DFT results

At the non-SCC DFTB (tight binding) level, SiC [P6₃/mmc] shows a total-energy difference E − E_R3m of 1116 meV atom⁻¹.